{"formula": "orthorhombic CuInZrSe3", "sg": "Cmcm", "xc": "r2SCAN", "number of electrons in occupied 4p states per Se atom": 4.6, "VBM-referenced center of mass of the occupied Se 4p partial DOS [eV]": -3.39}